compound; symmetry; method; DOS near E_F (about ±0.2 eV) [states/eV per atom]
trigonal Mo2N; P-31m; DFT (r2SCAN); 0.602